[r2SCAN meta-GGA] B2 W0.5Mo0.5, +2% biaxial strain in the (001) plane: volumetric mass density = 14.30 g/cc, mean nearest-neighbour distance = 2.764 angstrom, minimum first-shell coordination distance d_min of W = 2.764 angstrom, longest W–neighbour distance in the first coordination sphere = 2.764 angstrom, strain along the (001) plane normal = -1.297 %
[r2SCAN meta-GGA] orthorhombic In3Ba2SrAsSb2 (#38): volumetric mass density = 5.608 g/cc, mean nearest-neighbour distance = 3.088 angstrom, a-axis lattice constant = 4.949 angstrom, cell length b = 13.71 angstrom, c lattice constant = 8.947 angstrom, mean bond length between the In site and its 12 nearest neighbours = 3.657 angstrom
[PET-OMat-S (machine-learned potential)] tetragonal Pr2Zr2O5S2 (#139), -1.5% biaxial strain in the (001) plane: energy relative to the unstrained structure = 4.841 meV atom⁻¹, avg. in-plane stress (+ = tension) = -2.903 GPa
[PET-OMAD-S+D3(BJ) (machine-learned potential)] monoclinic AsPTe3 (#12): isotropic shear modulus μ (Hill approximation) = 24.12 GPa, E_VRH = 63.73 GPa, Poisson's ratio (Voigt–Reuss–Hill average) = 0.321